silicon, Cu_Si, charge -2, spin 1/2, about Cs symmetry, nucleus: Si with 1 Cu at 2.27 Å and 3 Si at 2.33 to 2.37 Å, 3.61 Å from the atom with the most spin, mean of 2 alike | PBEsol on HSE06 geometries (remark: the isotropic part lacks core polarization) | ²⁹Si isotropic hf coupling (Axx + Ayy + Azz)/3: -39.5 MHz | b(²⁹Si) (A∥ = a + 2b): -6.86 MHz